r2SCAN with HSE06 band edges predicts that N incorporated on the Se sublattice in Ta₂Pd₃Se₈ (Pbam) (site 4g at 0.03 0.84 0) has a (+1/−1) defect level above the top of the valence band of 0.41 eV and a (+1/−1) defect level below the bottom of the conduction band of 0.83 eV.
r²SCAN predicts that NbFeP (Pnma) has a mean atomic volume of 13 Å³/atom.
r2SCAN with HSE06 band edges gives Al on B's site in cubic BAs (F-43m) (in the growth that favours it most) a defect formation energy at the valence band maximum (q = 0) of 2.09 eV.
r2SCAN with HSE06 band edges predicts that Li incorporated on the Sr sublattice in SrAgSF (P4/nmm) (in the growth that favours it most) (remark: The perfect crystal gains by a distortion that a defect or a carrier set off in another calculation, so it is probably unstable at 0 K, and these numbers are for the undistorted form) has a formation energy with the Fermi level at midgap of 0.54 eV.